Computed values

Ge5Si in Imm2 by optB88-vdW -> calculated VBM–CBM gap 0.0 eV
Y3In2N5 (11-20) in R-3m, no. 166, 3.4 Å thin film by r²SCAN -> surface energy σ 1.7 J m-2
Pt5AlP in P4/mmm, no. 123, neutral Pt_Al center, 28-atom cell, μ_i = μ_i(pure element) by PET-OMat-S (machine-learned potential) -> energy of formation 3.0 eV
zinc-blende SiGe in F-43m by r²SCAN -> calculated E_g (direct) 1.785 eV
Co2TiSnO6 in R3, no. 146 by rigid-ion Morse (force field) -> bulk elastic modulus 148 GPa
Pb2Cd2Se3S in I4/mmm, no. 139 by MACE-MPA-0 (machine-learned potential) (remark: doubtful: the cell and its end members may not have kept one structure) -> alloy formation enthalpy from the P4/mmm parent compounds PbCdS2 and PbCdSe2 -8.679 meV atom⁻¹
Si3GeSn2 in P3m1, no. 156, neutral V_Sn center (site 2 of 2), 24-atom cell, μ_i = μ_i(pure element) by GGA-PBEsol -> energy of formation 0.0 eV
Ga2Al3InP4As2 in Cm by PBE+D3(BJ) (remark: doubtful) -> CBM effective mass 0.17 m₀
gadolinium trichloride (0001) in P63/m, no. 176, 4.0 Å thin film by GGA-PBEsol -> electron affinity χ 5.3 eV
elemental tin in Cmce, no. 64 by GGA-PBEsol -> density of states N(E) averaged over approximately E_F ± 0.4 eV 0.563 states/eV per atom
TiIrSi2 in Pmn21, no. 31 by r²SCAN -> density of states N(E) averaged over approximately E_F ± 0.2 eV 0.464 states/eV per atom
TiMoN in C2/c, no. 15, S_N center, 1 out of 10 by GGA-PBEsol -> unit cell dimension a 6.012 angstrom, cell length b 8.040 angstrom, unit cell dimension c 4.200 angstrom, ⟨d⟩ from the doped site to its 6 NNs 2.284 angstrom, volumetric strain based on volume per atom 2.677 %